DFT results

compound; space group; case; observed; functional; calculated lowest direct band-gap energy E_dir [eV]
tetragonal HfO2 (100) surface; #137; 3.6 Å film; bulk HfO2 (phase not stated): smallest direct gap 5.9 eV; HSE06@PBE; 5.755